DFT results

tetragonal BaTiO3 (space group #99), tetragonal perovskite structure, in tension along [101], other stresses relaxed by r2SCAN meta-GGA (remark: in r2SCAN the structure is unstable, or nearly so, even before it's strained; past the peak, where the crystal may have given way) => transverse strain along [010] at 12.8% tensile strain -4.9 %
Cu (space group #225), ordered alloy with Te substituting for 1 of 16 Cu atoms, neutral Cu15Te cell of symmetry Im-3m, in tension along [110], other stresses relaxed by r2SCAN meta-GGA => ε_trans (⊥ load, ⊥ [001]) at ε_axial = +10% 2.6 %
Mo (space group #229), ordered alloy with Ag substituting for 1 of 16 Mo atoms, neutral Mo15Ag cell of symmetry Pm-3m, in tension along [100], other stresses relaxed by r2SCAN meta-GGA => ε_trans (⊥ load, ⊥ [010]) at ε_axial = +12.5% -3.8 %, ε_trans (⊥ load, ⊥ [010]) at ε_axial = +13.8% -4.3 %, ε_trans (⊥ load, ⊥ [010]) at ε_axial = +15% -4.8 %
TiN (space group #225), ordered alloy with Mn substituting for 1 of 8 Ti atoms, neutral Ti7MnN8 cell of symmetry Fm-3m, in tension along [100], other stresses relaxed by r2SCAN meta-GGA => transverse strain along [010] at 15% tensile strain -2.4 %, transverse strain along [010] at 17.5% tensile strain -2.8 %, transverse strain along [010] at 20% tensile strain -3.2 %
cubic Ni3Si (space group #221), L12 structure, in tension along [100], other stresses relaxed by r2SCAN meta-GGA (remark: run without spin, though a magnetic state lies lower at the highest stress; past the first instability in r2SCAN) => transverse strain along [010] at 5% tensile strain -1.5 %, transverse strain along [010] at 7.5% tensile strain -2.0 %, transverse strain along [010] at 10% tensile strain -2.5 %, transverse strain along [010] at 12.5% tensile strain -2.9 %, transverse strain along [010] at 15% tensile strain -3.3 %, transverse strain along [010] at 17.5% tensile strain -3.7 %
cubic Rh (space group #225), under a constant hydrostatic pressure of 4 GPa, in tension along [111], other stresses relaxed, stress and strain counted from the hydrostatic state by r2SCAN meta-GGA (remark: run without spin, though a magnetic state lies lower at the highest stress; past the first instability in r2SCAN) => transverse strain along [1-10] at 25% tensile strain -3.3 %, transverse strain along [1-10] at 27.5% tensile strain -3.6 %
TiO2 (space group I41/amd), anatase structure, in tension along [110], other stresses relaxed by r2SCAN meta-GGA (remark: past the first instability in r2SCAN) => transverse strain along [001] at 37.5% tensile strain -9.3 %, transverse strain along [001] at 40% tensile strain -9.8 %, transverse strain along [001] at 42.5% tensile strain -10.3 %, transverse strain along [001] at 45% tensile strain -10.7 %, transverse strain along [001] at 47.5% tensile strain -11.2 %, transverse strain along [001] at 50% tensile strain -11.8 %
hexagonal Co (space group #194), under a constant hydrostatic pressure of 4 GPa, in tension along [0001], other stresses relaxed, stress and strain counted from the hydrostatic state by DFT (PBEsol) (remark: past the first instability in PBEsol) => transverse strain along [2-1-10] at 12.5% tensile strain -2.0 %, transverse strain along [2-1-10] at 15% tensile strain -2.2 %, transverse strain along [2-1-10] at 17.5% tensile strain -2.6 %, transverse strain along [2-1-10] at 20% tensile strain -2.8 %, transverse strain along [2-1-10] at 22.5% tensile strain -3.0 %, transverse strain along [2-1-10] at 25% tensile strain -3.2 %
cubic ZrN (space group #225), in compression along [110], other stresses relaxed by r2SCAN meta-GGA (remark: past the first instability in r2SCAN) => transverse strain along [001] at 30% compressive strain 2.6 %
CaO (space group Fm-3m), in tension along [110], other stresses relaxed by r2SCAN meta-GGA (remark: past the first instability in r2SCAN) => transverse strain along [001] at 17.5% tensile strain -4.1 %, transverse strain along [001] at 20% tensile strain -4.7 %, transverse strain along [001] at 22.5% tensile strain -5.2 %, transverse strain along [001] at 25% tensile strain -5.6 %, transverse strain along [001] at 27.5% tensile strain -6.1 %, transverse strain along [001] at 30% tensile strain -6.6 %
hexagonal Pd2Si (space group #189), Fe2P-type structure, in tension along [10-10], other stresses relaxed by r2SCAN meta-GGA (remark: past the first instability in r2SCAN) => ε_trans (⊥ load, ⊥ [-12-10]) at ε_axial = +20% -15.1 %, ε_trans (⊥ load, ⊥ [-12-10]) at ε_axial = +22.5% -15.9 %, ε_trans (⊥ load, ⊥ [-12-10]) at ε_axial = +25% -16.5 %, ε_trans (⊥ load, ⊥ [-12-10]) at ε_axial = +27.5% -17.0 %, ε_trans (⊥ load, ⊥ [-12-10]) at ε_axial = +30% -17.4 %, ε_trans (⊥ load, ⊥ [-12-10]) at ε_axial = +32.5% -17.7 %
cubic NaCl (space group #225), in tension along [111], other stresses relaxed by r2SCAN meta-GGA => ε_trans (⊥ load, ⊥ [1-10]) at ε_axial = +1% -0.3 %, ε_trans (⊥ load, ⊥ [1-10]) at ε_axial = +2.5% -0.7 %, ε_trans (⊥ load, ⊥ [1-10]) at ε_axial = +5% -1.2 %, ε_trans (⊥ load, ⊥ [1-10]) at ε_axial = +7.5% -1.7 %, ε_trans (⊥ load, ⊥ [1-10]) at ε_axial = +10% -2.2 %, ε_trans (⊥ load, ⊥ [1-10]) at ε_axial = +12.5% -2.6 %
tetragonal Ti2N (space group #136), anti-rutile-type structure, in tension along [100], other stresses relaxed by r2SCAN meta-GGA => ε_trans (⊥ load, ⊥ [010]) at ε_axial = +15% -2.5 %, ε_trans (⊥ load, ⊥ [010]) at ε_axial = +17.5% -2.9 %, ε_trans (⊥ load, ⊥ [010]) at ε_axial = +20% -3.5 %, ε_trans (⊥ load, ⊥ [010]) at ε_axial = +22.5% -3.9 %, ε_trans (⊥ load, ⊥ [010]) at ε_axial = +25% -4.2 %, ε_trans (⊥ load, ⊥ [010]) at ε_axial = +27.5% -4.6 %
GaAs (space group F-43m), ordered alloy with Sb on 1 of 8 As sites, neutral Ga8As7Sb cell of symmetry F-43m, in tension along [111], other stresses relaxed by r2SCAN meta-GGA => ε_trans (⊥ load, ⊥ [1-10]) at ε_axial = +15% -1.4 %, ε_trans (⊥ load, ⊥ [1-10]) at ε_axial = +16.2% -1.4 %, ε_trans (⊥ load, ⊥ [1-10]) at ε_axial = +17.5% -1.4 %
cubic Ru (space group #225), under a constant hydrostatic pressure of 4 GPa, in tension along [111], other stresses relaxed, stress and strain counted from the hydrostatic state by r2SCAN meta-GGA => transverse strain along [1-10] at 1% tensile strain -0.2 %, transverse strain along [1-10] at 2.5% tensile strain -0.4 %
cubic BeSe (space group #216), in tension along [111], other stresses relaxed by r2SCAN meta-GGA => ε_trans (⊥ load, ⊥ [1-10]) at ε_axial = +13.8% -1.3 %, ε_trans (⊥ load, ⊥ [1-10]) at ε_axial = +15% -1.3 %